Computed values

Crystal & Symmetry & Functional & Remark & E_mix (ref. WMoO6 and TeMoO6, both P4mm) [meV per atom] \\
\hline
WTeMo2O12 & I4mm & rSCAN & doubtful: it includes the strain energy of another functional's geometry & 4.302 \\